clean AlN(10-10), C atom (bonded to O and 2 C) of intact adsorbed hexafluoroacetylacetone (enol), coverage 1.08 per nm² by HSE06 ΔSCF on r2SCAN+rVV10 geometries (remark: its lab check passed, but had no case like this; at best metastable, as a reacted form is lower; less sure, as electrons probably drifted into a level that the hole pulls down) => C 1s BE (vs. E_vac of the adsorbate-free surface, one-point calibration to experiment) 291.91 eV
amorphous In-Ga oxide (In:Ga = 1:2), O atom (bonded to 1 In and 2 Ga at 1.85 to 2.18 Å), defect-free, quenched sample 6 by r2SCAN (remark: such values missed their lab check; a learned potential made the glass) => ¹⁷O quadrupolar coupling constant C_Q 4.28 MHz, electric field gradient asymmetry parameter 0.64
tantalum monocarbide (TaC) [Fm-3m], free-standing (110) nanofilm (thickness 1.11 nm), 7 atomic layers, 300 K, current along [001] by PBEsol on rescaled r2SCAN geometries (remark: not checked against measurements) => width-normalized ballistic conductance 10.4 G₀/nm, specific ballistic conductance Gb/A 0.736 ×10¹⁵ S/m², ballistic conductance per unit area relative to bulk 0.774, (σ/τ)/(σ/τ)_bulk at equal constant τ 0.466
the reaction Si3H8* → SiH3SiHSiH3* + H* on Ni-terminated δ-Ni2Si(100) (axes b < a < c) precovered with 5.7 CO per nm², 1.05 nm² cell by harmonic transition-state theory on optB88-vdW//rev-vdW-DF2 (remark: the same calculation in rev-vdW-DF2 missed its lab check on clean surfaces' barriers; the layer rearranges into a higher form than its reference, and a lower one may exist; an adsorbate has partly split) => common logarithm of the rate constant of the back reaction in s⁻¹ per site, at 300 °C and unit coverages 7.1
zircon (ZrSiO4), nickel replacing silicon (Ni_{Si}) by HSE06 (remark: this method missed its lab check on levels) => spectral width of the emission at T = 300 K (h⁺ capture, initial q = -2) 0.71 eV
adsorbate-free Ru(0001), loss peak (mostly the symmetric stretch of H bonded to Ru and Si) in the infrared difference spectrum (after less before, reacting groups only, field normal to the surface, 20 cm-1 line width) of the step Cl* + SiH3* → SiH3Cl (earlier: SiH3Cl dissociates at its bond to Cl), 1.0 nm² cell by r2SCAN+rVV10 (remark: not checked against measurements; the product may have lower forms) => decrease in IR intensity per cell (single-line equivalent, matched by peak height) 8.7 km/mol
gas-phase dissociation Nb(iPr)F4⁺ → NbF4⁺ + iPr by ωB97M-V//ωB97X-D3(BJ) (remark: not checked against measurements) => ΔE of dissociation at 0 K 1.32 eV
reaction Rh(EtCp)(chd)* + O* → Rh(chd)* + cyclo[C(CH2CH3)(O)CHCHCHCH]* on Rh(211) precovered with 7.9 O per nm², 1.78 nm² cell, chd: 1,3-cyclohexadiene by harmonic transition-state theory on r2SCAN+rVV10//rev-vdW-DF2 (remark: the same calculation in rev-vdW-DF2 missed its lab check on clean surfaces' barriers; the layer rearranges into a higher form than its reference, and a lower one may exist; an adsorbate's ring lies on the surface, and has nearly left its metal; the surface itself rearranges; DFT didn't follow the whole path; the slab's lower magnetic state isn't used; may be too fast, as any rise to the separated fragments isn't counted) => common logarithm of the rate constant of the forward reaction in s⁻¹ per site, at 200 °C and unit coverages -4.6, common logarithm of the rate constant of the forward reaction in s⁻¹ per site, at 300 °C and unit coverages -1.5, common logarithm of the rate constant of the forward reaction in s⁻¹ per site, at 400 °C and unit coverages 0.7